[LAK on r²SCAN geometries] amorphous In-Zn-O with In:Zn = 2:1, In atom (bonded to 6 O; 2.80 Å from the defect) at interstitial H (charge +1; as a hydroxyl; nearest metals Zn at 2.4 Å, In at 2.6 Å, In at 2.8 Å, In at 2.8 Å and In at 3.4 Å) (remark: such values missed their lab check, which had only other elements; a learned potential made the glass; includes a lasting rearrangement of the glass): nuclear quadrupole interaction constant C_Q(¹¹⁵In) = -260 MHz
[r2SCAN] amorphous Ga-Zn-O with Ga:Zn = 1:1, Zn atom (bonded to 5 O; to 4 O without the defect; 2.83 Å from the defect) at an O vacancy (charge +2; the missing O was bonded to 1 Ga and 2 Zn; nearest metals Zn at 1.9 Å, Ga at 2.4 Å, Zn at 2.4 Å, Ga at 2.7 Å and Zn at 2.8 Å) (remark: such values missed their lab check; a learned potential made the glass; the sign means little, as η is near 1): ⁶⁷Zn quadrupole coupling constant (C_Q) = -12.1 MHz, quadrupolar asymmetry = 0.94
[TASK] near-interface H interstitial in the o-Hf0.5Zr0.5O2(100)/a-Al2O3 stack, 0.1 Å into the amorphous Al2O3 from interface 1, bonded to 1 O at charge +1, bonded to 2 Al at charge -1 (remark: one site in one model; its depth differs with its charge; the same calculation in HSE06 missed its lab check): CTL (+1/-1) relative to the o-Hf0.5Zr0.5O2 VBM = 3.42 eV
[LAK on r²SCAN geometries] amorphous In-Ga-Zn-O (In:Ga:Zn = 3:2:1), O atom (bonded to 3 In and 1 Ga at 1.86 to 2.32 Å), defect-free, quenched sample 6 (remark: such values missed their lab check; a learned potential made the glass): ¹⁷O quadrupolar coupling constant C_Q = -3.51 MHz
[r²SCAN+rVV10] OH-terminated α-cristobalite SiO2(101) with 4.9 single Si-OH groups per nm², band of the Si-O stretch of OH bonded to Ru and Si (one mode per cell) at the reacting site after the step O-Ru(C5H5)* + HCOOH → O-Ru(O2CH)* + CpH (earlier: RuCp2 binds at O-H and loses Cp as CpH), 1.6 nm² cell (remark: such values missed their lab check in r2SCAN+rVV10; the product may have lower forms; less sure, as it couples to atoms that were held): harm. freq. = 817 1/cm
[r²SCAN+rVV10//rev-vdW-DF2] Rh(C2H4)2Cp adsorbed on Rh(111) precovered with 7.6 CO per nm², 1.57 nm² cell (remark: the same calculation in rev-vdW-DF2 missed its lab check on clean surfaces; the slab's lower magnetic state isn't used): formation energy (against Rh(C2H4)2Cp(g)) = -2.62 eV, adsorption energy penalty vs. the clean surface (positive = weaker binding) = -0.85 eV
[HSE06 on r²SCAN geometries] ZnO (P63mc) at a doping level of 2.6×10²¹ cm⁻³ (6.25% substitution of Zn by Bi), periodic array of neutral dopants, at the undoped r2SCAN lattice, no spin-orbit coupling (remark: not checked against measurements): spectral weight retained by the unfolded band at EF = 53 %, Bi character of the band at the Fermi surface = 17 %, percentage contribution of the replaced atom to the undoped band at the Fermi level = 2.7 %
[PBEsol on r²SCAN+rVV10 geometries] shorted metal-ferroelectric-metal structure of Pca2_1 Hf0.5Zr0.5O2(001) with W(110) as top and bottom electrodes, 8 cation planes thick, ordered alloy, bcc W strained to fit the film, abrupt single-domain model, polarization counted from cubic fluorite, polarized from bottom to top, with one added H atom between cation planes 7 and 8 from the bottom, one per 79 Å², neutral cell (remark: not checked against measurements): added-H formation energy with H2 at 0 K as reference, no corrections = 0.60 eV
[r²SCAN on r²SCAN+rVV10 geometries] clean bixbyite Y2O3(111) surface, C atom (in C2H5S; bonded to 3 H and C) of reacted EtSH (split into C2H5S (on Y) and H (on O)), coverage 0.52 per nm² (remark: other products may be lower): ground-state q_Bader(C) = 0.02 e, Bader charge of C with the core hole (hole charge included) = -1.11 e, number of electrons gained by the adsorbate on core-hole formation from Bader analysis, which overestimates the charge transfer = 0.12
[rev-vdW-DF2] N2 adsorbed on Ru(0001) precovered with 1.3 cod per nm², 1.59 nm² cell, cod: 1,5-cyclooctadiene (remark: this method missed its lab check on clean surfaces; the clean surface's cell may differ in width): adsorption energy penalty vs. the clean surface (positive = weaker binding) = -0.03 eV
[rev-vdW-DF2] reaction Co(CH2CHCH2)(CO)3* → Co(CH2CHCH)(CO)3* + H* on Si-terminated CoSi2(111) precovered with 8.1 H per nm², 1.49 nm² cell (remark: this method missed its lab check on clean surfaces' barriers; the layer has a lower arrangement that the search missed; the barrier may be far too high, as the path may not begin at the reactant's lowest pose; it binds differently on the clean surface): ΔETS relative to the clean surface (gas-phase reference for both) = 0.26 eV
[r²SCAN+rVV10] (100) HfF4, ligand transfer F* + AlCl3 → Cl* + AlFCl2, which hands Cl to a top Hf atom (originally bonded to 6 F), 1.52 nm² cell (remark: this method missed its lab check on barriers; a more strongly bound state lies off this path): Ea,overall (largest rise from any state to a later one, incl. desorption) = 2.04 eV